interstitial H in amorphous In-Ga oxide (In:Ga = 3:1), 180-atom sample no. 1, Fermi level at the conduction band minimum, against ½H2 | HSE06 (remark: a learned potential made the glass; the activation energy is too high, to judge by measurements) | E_f + E_m (lowest formation energy, long-range migration barrier), q = +1: -0.10 eV
O vacancy in amorphous Ga–Zn–O with a cation ratio Ga:Zn of 5:1, simulation cell of 174 atoms, sample ID 1, Fermi level at the conduction band bottom, energies vs. ½O2 | HSE06 (remark: a learned potential made the glass; not checked against measurements; corrected for the glass's own relaxation; a lower path may be missing) | E_f + E_m (lowest formation energy, long-range migration barrier), q = +2: 5.21 eV
missing oxygen atom in amorphous In-Ga-Zn oxide with In, Ga and Zn in the atomic ratio 2:1:2, simulation cell of 161 atoms, sample ID 3, Fermi level at the conduction band bottom, energies vs. ½O2 | HSE06 (remark: a learned potential made the glass; not checked against measurements) | E_f + E_m (lowest formation energy, long-range migration barrier), q = +2: 3.27 eV
hydrogen interstitial (H_i) in a-In-Ga-Zn-O with In:Ga:Zn = 2:1:1, simulation cell of 171 atoms, sample ID 8, Fermi level at the conduction band bottom, energies vs. ½H2 | HISS (remark: a learned potential made the glass; the activation energy is too high, to judge by measurements) | E_f + E_m (lowest formation energy, long-range migration barrier), q = +1: 0.49 eV
hydrogen interstitial (H_i) in a-In-Ga-Zn-O with In:Ga:Zn = 1:1:2, sample-averaged, Fermi level at the conduction band minimum (n-type limit), ½H2 reference | HSE06 (relaxed in HSE06) (remark: a learned potential made the glass; the activation energy is too high, to judge by measurements) | E_f + E_m (lowest formation energy, long-range migration barrier), q = +1: 0.31 eV
hydrogen interstitial (H_i) in a-In-Ga-Zn-O with In:Ga:Zn = 3:2:1, simulation cell of 174 atoms, sample ID 3, Fermi level at the conduction band bottom, energies vs. ½H2 | HSE06 (relaxed in HSE06) (remark: a learned potential made the glass; the activation energy is too high, to judge by measurements) | E_f + E_m (lowest formation energy, long-range migration barrier), q = +1: 0.27 eV
missing oxygen atom in amorphous In-Ga-Zn oxide with In, Ga and Zn in the atomic ratio 2:1:3, simulation cell of 162 atoms, sample ID 3, Fermi level at the conduction band bottom, energies vs. ½O2 | r2SCAN (remark: a learned potential made the glass; not checked against measurements; a lower path may be missing) | E_f + E_m (lowest formation energy, long-range migration barrier), q = +2: 2.78 eV
O vacancy in amorphous In–Ga–O with a cation ratio In:Ga of 1:1, simulation cell of 180 atoms, sample ID 7, Fermi level at the conduction band bottom, energies vs. ½O2 | DD-PBE0 (remark: a learned potential made the glass; not checked against measurements; corrected for the glass's own relaxation) | E_f + E_m (lowest formation energy, long-range migration barrier), q = +2: 4.17 eV
H at an interstitial site in a-Ga2O3, simulation cell of 180 atoms, sample ID 1, Fermi level at the conduction band bottom, energies vs. ½H2 | HISS (remark: a learned potential made the glass; the activation energy is too high, to judge by measurements) | E_f + E_m (lowest formation energy, long-range migration barrier), q = +1: 1.76 eV
V_O defect in amorphous In2O3, sample-averaged, Fermi level at the conduction band minimum (n-type limit), ½O2 reference | HISS (remark: a learned potential made the glass; not checked against measurements) | E_f + E_m (lowest formation energy, long-range migration barrier), q = +2: 3.26 eV
O vacancy in amorphous Ga–Zn–O with a cation ratio Ga:Zn of 1:5, simulation cell of 150 atoms, sample ID 6, Fermi level at the conduction band bottom, energies vs. ½O2 | HSE06 (remark: a learned potential made the glass; not checked against measurements; corrected for the glass's own relaxation) | E_f + E_m (lowest formation energy, long-range migration barrier), q = +2: 3.91 eV
missing oxygen atom in amorphous In-Ga-Zn oxide with In, Ga and Zn in the atomic ratio 3:1:1, simulation cell of 168 atoms, sample ID 4, Fermi level at the conduction band bottom, energies vs. ½O2 | HISS (remark: a learned potential made the glass; not checked against measurements; the highest saddle's energy is only estimated) | E_f + E_m (lowest formation energy, long-range migration barrier), q = +2: 4.11 eV
H interstitial in low-density amorphous InGaZnO4 (5.53 g/cm³), sample-averaged, Fermi level at the conduction band minimum (n-type limit), ½H2 reference | r2SCAN (remark: a learned potential made the glass; the activation energy is too high, to judge by measurements) | E_f + E_m (lowest formation energy, long-range migration barrier), q = +1: 0.18 eV
O vacancy in amorphous In–Ga–O with a cation ratio In:Ga of 1:2, simulation cell of 180 atoms, sample ID 8, Fermi level at the conduction band bottom, energies vs. ½O2 | DD-PBE0 (remark: a learned potential made the glass; not checked against measurements; corrected for the glass's own relaxation; a lower path may be missing) | E_f + E_m (lowest formation energy, long-range migration barrier), q = +2: 5.01 eV
O vacancy in amorphous In–Zn–O with a cation ratio In:Zn of 1:1, simulation cell of 162 atoms, sample ID 3, Fermi level at the conduction band bottom, energies vs. ½O2 | HISS (remark: a learned potential made the glass; not checked against measurements; the highest saddle's energy is only estimated) | E_f + E_m (lowest formation energy, long-range migration barrier), q = +2: 3.22 eV
O vacancy in amorphous Ga–Zn–O with a cation ratio Ga:Zn of 1:2, simulation cell of 156 atoms, sample ID 5, Fermi level at the conduction band bottom, energies vs. ½O2 | r2SCAN (remark: a learned potential made the glass; not checked against measurements) | E_f + E_m (lowest formation energy, long-range migration barrier), q = +2: 4.42 eV
H_i defect in amorphous In-Zn oxide, cation ratio In:Zn = 5:1, simulation cell of 174 atoms, sample ID 1, Fermi level at the conduction band bottom, energies vs. ½H2 | DD-PBE0 (remark: a learned potential made the glass; the activation energy is too high, to judge by measurements) | E_f + E_m (lowest formation energy, long-range migration barrier), q = +1: -0.10 eV
missing oxygen atom in amorphous In-Ga-Zn oxide with In, Ga and Zn in the atomic ratio 3:1:2, simulation cell of 168 atoms, sample ID 2, Fermi level at the conduction band bottom, energies vs. ½O2 | HSE06 (remark: a learned potential made the glass; not checked against measurements) | E_f + E_m (lowest formation energy, long-range migration barrier), q = +2: 2.88 eV
an O vacancy in amorphous In-Ga oxide (In:Ga = 1:5), 180-atom sample no. 8, Fermi level at the conduction band minimum, against ½O2 | HISS (remark: a learned potential made the glass; not checked against measurements) | E_f + E_m (lowest formation energy, long-range migration barrier), q = +2: 5.13 eV
an O vacancy in amorphous In-Ga oxide (In:Ga = 2:1), 180-atom sample no. 3, Fermi level at the conduction band minimum, against ½O2 | HSE06 (relaxed in HSE06) (remark: a learned potential made the glass; not checked against measurements) | E_f + E_m (lowest formation energy, long-range migration barrier), q = +2: 2.51 eV
interstitial H in amorphous In-Zn oxide (In:Zn = 1:2), 156-atom sample no. 7, Fermi level at the conduction band minimum, against ½H2 | DD-PBE0 (remark: a learned potential made the glass; the activation energy is too high, to judge by measurements; a lower path may be missing) | E_f + E_m (lowest formation energy, long-range migration barrier), q = +1: 0.36 eV
hydrogen interstitial (H_i) in a-In-Ga-Zn-O with In:Ga:Zn = 5:1:3, sample-averaged, Fermi level at the conduction band minimum (n-type limit), ½H2 reference | DD-PBE0 (remark: a learned potential made the glass; the activation energy is too high, to judge by measurements) | E_f + E_m (lowest formation energy, long-range migration barrier), q = +1: 0.35 eV
missing oxygen atom in amorphous In-Ga-Zn oxide with In, Ga and Zn in the atomic ratio 10:1:1, simulation cell of 177 atoms, sample ID 3, Fermi level at the conduction band bottom, energies vs. ½O2 | HSE06 (relaxed in HSE06) (remark: a learned potential made the glass; not checked against measurements; corrected for the glass's own relaxation) | E_f + E_m (lowest formation energy, long-range migration barrier), q = +2: 2.30 eV
interstitial H in amorphous In-Ga-Zn oxide (In:Ga:Zn = 1:3:6), 154-atom sample no. 8, Fermi level at the conduction band minimum, against ½H2 | r2SCAN (remark: a learned potential made the glass; the activation energy is too high, to judge by measurements) | E_f + E_m (lowest formation energy, long-range migration barrier), q = +1: 0.18 eV